We ran r²SCAN on Bi3C2TlZr4 (R-3m, No. 166) and found that its ΔH_f is -0.62 eV atom⁻¹.
When CScTa (F-43m, No. 216) is calculated with r²SCAN, the ΔH_f is -0.56 eV atom⁻¹.
When AuCa8O48Ta15 (P1, No. 1) is calculated with r²SCANh, the ΔH_f is -3.06 eV atom⁻¹.
When Hg3Ir3Pd2Te6 (Cmcm, No. 63) is calculated with GGA-PBEsol, the ΔH_f is -0.18 eV atom⁻¹.
When Sc3ZrC2SbHF (P63mc, No. 186) is calculated with r²SCAN, the ΔH_f is -1.32 eV atom⁻¹.
We ran HSE06+D3 on CuInI2 (I-42d) and found that its ΔH_f is -0.29 eV atom⁻¹.
When Co3FeGaGeTi2 (R3m, No. 160) is calculated with r²SCAN, the ΔH_f is -0.44 eV atom⁻¹.
We ran r²SCAN on nickel (Fm-3m, No. 225) (no spin) and found that its ΔH_f is 0.12 eV atom⁻¹.
We ran HSE06+D3 on CdF8H16In5O16PbTl (P-1, No. 2) and found that its ΔH_f is -1.48 eV atom⁻¹.
When RuIrZn6 (Fm-3m) is calculated with r²SCAN, the ΔH_f is -0.18 eV atom⁻¹.
When Mg4CrRhV6O16 (R-3m) is calculated with r²SCAN, the ΔH_f is -2.59 eV atom⁻¹.
When Si16S31 (P1) is calculated with r²SCAN+rVV10, the ΔH_f is -0.70 eV atom⁻¹.